First-principles data

With GGA-PBE, we obtain for Ga3AlAs4 (010) in Cm, no. 8 (7.9 Å thick) an electron affinity χ of 3.66 eV. Calculations on a sheet of Hf2ZrS5Te with DFT-LDA yield an electron affinity χ of 5.33 eV.